First-principles data

PBEsol predicts that the band of the C-C stretch of CH3 bonded to C (mixed with the N-C stretch of CH2 bonded to C and N; rock of CH3 bonded to C; the lower in wavenumber of 2 such; one mode per cell) at the reacting site before the step O-H* + O-Hf(NEtMe)3* → (O)2Hf(NEtMe)2* + HNEtMe (earlier: Hf(NEtMe)4 binds at O-H and loses NEtMe as HNEtMe) on OH-terminated amorphous SiO2 (4.1 OH nm⁻²) (simulation cell of 1.5 nm²) (remark: one small patch, and a learned potential made the glass) has a mean length of the stretching bonds of 1.522 Å.